First-principles data

According to PBEsol on HSE06 geometries, a nearest-neighbor P_N–F_N pair in GaN (charge +1, spin 1/2, about C1 symmetry, nucleus: Ga with 3 N at 1.94 Å and 1 P at 2.25 Å, 3.6 Å from the atom with the most spin) (remark: this charge is never the stable one; the isotropic part lacks core polarization) has an isotropic ⁶⁹Ga hyperfine coupling a of 48.5 MHz and an axial ⁶⁹Ga hyperfine coupling b (A∥ = a + 2b) of 2.88 MHz.
According to DD-PBE0 on HSE06 geometries, the point defect Ti_Ga in β-Ga2O3 in C2/m (charge 0, spin 1/2, on the Ga site with 6 O at a mean 2.00 Å, about Cs symmetry, nucleus: Ga with 4 O at 1.83 to 1.87 Å, 3.32 Å from the atom with the most spin) (remark: the isotropic part lacks core polarization) has an isotropic ⁶⁹Ga hyperfine coupling a of 4.10 MHz and an axial ⁶⁹Ga hyperfine coupling b (A∥ = a + 2b) of 0.58 MHz.